- CsKSn2Sb2 [No. 156]: hybrid DFT (HSE06) theoretical least direct gap 0.67 eV
- V2CH [No. 166]: DFT (r2SCAN) phonon-limited resistivity at 300 K 17.8 μΩ cm
- Li4C4As [No. 11]: DFT (r2SCAN) net magnetic moment 0.00 μB/atom
- LaMn2NTe2 [No. 59]: DFT (r2SCAN) formation energy -1.11 eV/atom
- InGaS2 [Pnma], (102) surface: r²SCAN+rVV10 surface energy 0.74 J/m2
- BeCdSi2P4 [I-4]: DFT (r2SCAN) bulk modulus 90 GPa
- La3Cu2GaO9 [No. 165]: r²SCAN+U bulk modulus 175 GPa
- Cu2MgO4 [No. 29]: DFT (r2SCAN) bulk modulus 123 GPa
- Zr4Nb3VC4N4 [P4mm]: DFT (r2SCAN) volume 11.6 Å³/atom
- BaNi7Co6O18 [No. 2]: r²SCAN+U theoretical band gap 0.61 eV
- AgCl [P63/mmc]: DFT (r2SCAN) formation energy -0.60 eV/atom; vs lab value: AgCl (Fm-3m): formation enthalpy -127.1 kJ/mol (298 K)
- CdZnInOF5 [P21/c]: r²SCAN+rVV10 density 5.83 g/cm³, energy above competing phases 52 meV/atom, cohesive energy 3.89 eV/atom
- LiCuO2 [C2/m], (10-1) surface: r²SCAN+U surface energy 0.31 J/m2
- MgV2CN2 [No. 194]: DFT-PBEsol shear modulus 138 GPa, Young's modulus 350 GPa
- GaAl4As5 [No. 160], temperature: 300: DFT (r2SCAN) lattice thermal conductivity in its best direction at 300 K by the Boltzmann equation in r2SCAN 52.58 W/(m K), mean lattice thermal conductivity with one isotope of each element at 300 K by the Boltzmann equation in r2SCAN 44.83 W/(m K), share of the heat-carrying phonons' scattering that is by four-phonon collisions at 300 K by the Boltzmann equation in r2SCAN 12.3 %, free path beyond which half of the heat is carried at 300 K by the Boltzmann equation in r2SCAN 198.3 nm, lattice thermal conductivity along a at 300 K by the Boltzmann equation in r2SCAN 52.58 W/(m K), lattice thermal conductivity along b at 300 K by the Boltzmann equation in r2SCAN 52.58 W/(m K)
- CsCdAuTe2 [No. 66]: r²SCANh net magnetic moment 0.00 μB/atom
- MgSb2Se2S2 [No. 12], (001) facet: DFT (r2SCAN) surface energy 0.06 J/m2
- Lu4C3 [I-43d], temperature: 600, bands: hse06, carriers: electrons, doping: 19: AMSET without the carriers' screening of phonons (r²SCAN's bands fitted to HSE06's, with spin-orbit coupling) Seebeck coefficient with 10¹⁹ electrons per cm³ at 600 K by AMSET -330 μV/K, peak power factor with electrons at 600 K by AMSET 11.8 μW/(cm K²), peak power factor with electrons at 600 K by AMSET along the best axis 11.8 μW/(cm K²), ratio of the best axis's peak power factor with electrons at 600 K by AMSET to the worst axis's at that doping 1.0, peak figure of merit with electrons at 600 K for an assumed lattice 0.52
- CdZnO2 [No. 26]: DFT (r2SCAN) shear modulus 26 GPa, Young's modulus 71 GPa
- MgAl4Te7 [No. 1]: HSEsol net magnetic moment 0.00 μB/atom
- V5ReH3 [No. 8]: r²SCAN, from the Fermi surface mean plasma frequency 3.79 eV
- Ti2RuRh [No. 225]: DFT-PBEsol density 8.72 g/cm³, energy above competing phases 18 meV/atom, states at Fermi level 0.85 per eV per atom
- LiMgPt6 [Fm-3m]: Meep, on r²SCAN wire-grid extinction ratio at 193 nm 16.0 dB, wire-grid transmittance at 193 nm 26 %
- Tl6UO12 [No. 148], temperature: 300: hybrid DFT (HSE06) lattice thermal conductivity in its best direction at 300 K by the Boltzmann equation in HSE06 1.97 W/(m K), mean lattice thermal conductivity with one isotope of each element at 300 K by the Boltzmann equation in HSE06 1.77 W/(m K), share of the heat-carrying phonons' scattering that is by four-phonon collisions at 300 K by the Boltzmann equation in HSE06 11.0 %, free path beyond which half of the heat is carried at 300 K by the Boltzmann equation in HSE06 4.4 nm, lattice thermal conductivity along a at 300 K by the Boltzmann equation in HSE06 1.67 W/(m K), lattice thermal conductivity along b at 300 K by the Boltzmann equation in HSE06 1.67 W/(m K)